## reaction Ir(CH2CHCHCH2)(Cp)* + O* → Ir(cyclo[CCHCHCHCH])(CH2CHCHCH2)* + OH* on Ir(211)
rev-vdW-DF2 results
remark: the barrier may be far too high, as the path may not begin at the reactant's lowest pose
C-H bond length in the transition state (breaking bond): 1.35 Å
transition-state H–O distance for the bond being formed: 1.25 Å
magnitude of the imaginary frequency at the transition state in the rigid-slab approximation: 1393 1/cm
net Bader charge on the adsorbate in the activated complex: -0.56 e
ZPE difference between transition state and initial state: -0.08 eV

## the reaction cyclo[C(C(CH)(CH3))CHCHC(CH2)CHCH]* + O* → cyclo[C(C(C)(CH3))CHCHC(CH2)CHCH]* + OH* on Ru(0001)
rev-vdW-DF2 results
C-H bond length in the transition state (breaking bond): 1.49 Å
transition-state H–O distance for the bond being formed: 1.26 Å
magnitude of the imaginary frequency at the transition state in the rigid-slab approximation: 1571 1/cm
net Bader charge on the adsorbate in the activated complex: -1.52 e
ZPE difference between transition state and initial state: -0.11 eV